Computed values

* GeNi5 (space group Cmme), ISPIN = 1: optPBE-vdW (remark: doubtful: it includes the strain energy of another functional's geometry) energy with respect to the ferromagnetically initialized state 2.66 meV per Ni atom
* NiO6Sr2Ta (space group Fm-3m), ISPIN = 1: LDA+U (remark: doubtful: it includes the strain energy of another functional's geometry) energy with respect to the ferromagnetically initialized state 1035 meV per Ni atom
* Ni5In (space group Cmmm), spins alternating (100) planes: r2SCAN-L (remark: doubtful: it includes the strain energy of another functional's geometry) energy with respect to the ferromagnetically initialized state 12.52 meV per Ni atom
* NNi8 (space group Fm-3m), ISPIN = 1: RPA@PBEsol (remark: doubtful: it includes the strain energy of another functional's geometry) energy with respect to the ferromagnetically initialized state 2.74 meV per Ni atom